| formula | space group | system | functional | remark | result |
|---|---|---|---|---|---|
| Sc5Co4Sn | P4/mmm | - | N12 | doubtful | spin polarization P close to the Fermi level 5.48 %; largest on-site spin moment 0.284 μ_B |
| BeH$_2$(110) surface | I$\bar{4}$2d, tetragonal | 5.6 Å thin film | DFT-r2SCAN | - | E$_{vac}$ − E$_{VBM}$ 7.79 eV |
| Y2HfO5 | C2/c | Nb substituting for Hf, 1 in 4 | DFT-PBEsol | - | substitution energy 3.20 eV |
| Ca3Pd4Sn2 | C2/m | (010) surface, 9.0 Å film | vdW-DF2 | doubtful | density of states within about 0.2 eV of the Fermi energy 0.621 states/eV per atom |
| SrCa3Zn | Cm | - | DFT-HSE06 | - | density of states within about 0.4 eV of the Fermi energy 0.858 states/eV per atom |
| Ag2H2OFI | P21 | neutral I vacancy, 28-atom cell, from the pure elements | DFT-PBEsol | - | defect formation energy 2.88 eV |
| Ba$_4$CaTa$_3$O$_{12}$ | Im$\bar{3}$m, cubic | - | DFT-HSE06 | - | density of states within about 0.4 eV of the Fermi energy 0.228 states/eV per atom; arithmetic mean of the Voigt and Reuss shear moduli 79.94 GPa; Hill Young's modulus E$_H$ 204.5 GPa; elastic stiffness coefficient c$_{11}$ 279.2 GPa; elastic stiffness coefficient c$_{12}$ 91.62 GPa; elastic stiffness coefficient c$_{44}$ 71.84 GPa |
| La$_5$Sn$_3$Br | P6$_3$/mcm, hexagonal | neutral antisite Sn on the Br sublattice (SnBr), calculated in a cell of 36 atoms | DFT-HSE06 | - | density of states within about 0.4 eV of the Fermi energy 0.636 states/eV per atom |
| 3R-AgInO$_2$ | - | substitutional Rh on the Ag site (RhAg), on 1 of 7 sublattice sites | DFT-r2SCAN | doubtful: differences from other cells or methods may come from unequal k-meshes, smearings or other settings | largest on-site spin moment 1.431 μ_B |
| ScGa2AlO6 | C2/c | F substituting for O (next to 1 Al, 1 Ga and 2 Sc), 4.17% F | mBEEF | - | calculated maximum gap around the Fermi energy 3.703 eV; calculated HOMO-LUMO gap 0.000 eV |
| Pb4Sn2Se5Te | P3m1 | - | HLE16 | - | calculated maximum gap around the Fermi energy 1.164 eV; calculated HOMO-LUMO gap 1.164 eV |
| Mg$_2$Pt$_5$P$_2$ | P4/mmm, tetragonal | - | DFT-PBEsol | - | elastic stiffness coefficient c$_{33}$ 289.1 GPa; elastic stiffness coefficient c$_{44}$ 66.42 GPa; Poisson's ratio (Voigt–Reuss–Hill average) 0.357; longitudinal sound speed in the polycrystalline material 4.432 km s⁻¹; transverse sound velocity v$_t$ of the polycrystalline aggregate 2.087 km s⁻¹; Debye characteristic temperature from elastic data 282.1 K |
| GaAl$_5$P$_3$As$_3$ | Pm, monoclinic | neutral antisite P on the As sublattice (PAs) (site 2 of 3), 24 atoms per supercell, pure elements as reference | DFT-HSE06 | doubtful: it includes the strain energy of another functional's geometry | defect formation energy -0.19 eV |
| ordered HfPtS$_{1.5}$Se$_{2.5}$ | Cm, monoclinic | - | r2SCAN+D3(BJ) | - | calculated direct gap E$_g$,dir 0.737 eV |
| Ca6Pd2Ge | P-62m | (10-10) surface, 6.7 Å film | optB88-vdW | - | vacuum work function 2.39 eV |
| CrPd$_4$ | I4/m, tetragonal | - | DFT-HSE06 | not the ground state | density of states within about 0.2 eV of the Fermi energy 0.626 states/eV per atom; spin polarization P close to the Fermi level 66.16 %; largest on-site spin moment 3.671 μ_B |
| ordered Hg$_{0.25}$Zn$_{0.75}$S$_{0.75}$Te$_{0.25}$ | P3m1, trigonal | - | Stillinger-Weber (force field) | - | lowest zone-centre optic mode frequency (negative when imaginary) 49.31 1/cm |
| stannite-type Ag$_2$ZnSnS$_4$ | - | substitutional Pd on the Sn site (PdSn), on 1 of 4 sublattice sites | B3PW91 | doubtful | net spin magnetic moment per cell 0.001 μ_B; largest on-site spin moment 0.000 μ_B |
| Na$_2$CdSnCl$_6$ | R3, rhombohedral | substitutional I on the Cl site (ICl) (site 1 of 2), on 1 of 24 sublattice sites | ωB97X | - | calculated maximum gap around the Fermi energy 8.417 eV; calculated HOMO-LUMO gap 8.417 eV |
| TaWN(100) surface | P4/nmm, tetragonal | 9.2 Å thin film | DFT-HSE06 | - | vacuum work function 3.76 eV |
| WMoS2Se2 | Pmm2 | neutral Mo-on-Se antisite (next to 2 Mo and 1 W), 24-atom cell | DFT-r2SCAN | - | calculated HOMO-LUMO gap 0.000 eV |
| Ti$_{13}$Si$_3$ | Pmm2, orthorhombic | - | DFT-r2SCAN | - | density of states within about 0.4 eV of the Fermi energy 0.961 states/eV per atom |
| CaHfN$_2$ | R$\bar{3}$m, rhombohedral | substitutional Cd on the Ca site (CdCa), on 1 of 16 sublattice sites | DFT-HSE06 | - | substitution energy 3.10 eV |
| Fe4ZnGa | C2/m | (110) surface, 7.0 Å film | r2SCAN+SOC | - | net magnetization 1.68 μ_B/atom |
| SrLaAuIn | F-43m | Lu substituting for La, 1 in 8 | DFT-r2SCAN | - | density of states within about 0.4 eV of the Fermi energy 0.621 states/eV per atom |
| La$_2$Au$_4$ZnGa$_3$ | C222, orthorhombic | - | DFT-PBEsol | - | density of states within about 0.4 eV of the Fermi energy 0.565 states/eV per atom |
| Cs$_2$TlSb(100) surface | Imm2, orthorhombic | 11.5 Å thin film | DFT-r2SCAN | - | calculated direct gap E$_g$,dir 0.386 eV |
| CaPtAuAl$_2$ | P4/nmm, tetragonal | neutral Ca vacancy defect (VCa), 30 atoms per supercell, pure elements as reference | r2SCAN+SOC | doubtful: it includes the strain energy of another functional's geometry | defect formation energy 3.33 eV |
| Nb$_2$WReSe$_8$ | Pmm2, orthorhombic | substitutional Te on the Se site (TeSe) (site 3 of 4), on 1 of 16 sublattice sites | MS-B86bl | doubtful: the cells may differ in a second way, such as a distortion that only some of them made, so their differences needn't come from the stated change | density of states within about 0.4 eV of the Fermi energy 0.463 states/eV per atom; net spin magnetic moment per cell 0.609 μ_B; largest on-site spin moment 0.329 μ_B |
| Ga$_2$AlAs$_3$ | R3, rhombohedral | neutral As vacancy defect (VAs) (site 3 of 4), calculated in a cell of 48 atoms | DD-r2SCANH | - | largest on-site spin moment 0.095 μ_B |
| Ca$_6$Au$_5$Cu | Cmmm, orthorhombic | neutral interstitial Cu (Cu$_{\mathrm{i}}$), 36 atoms per supercell, pure elements as reference | PET-MAD-S 1.6 (machine-learned potential) | - | defect formation energy 1.06 eV |
| Ni$_3$In | P6$_3$/mmc, hexagonal | - | DFT-PBEsol | - | net magnetization 0.12 μ_B/atom |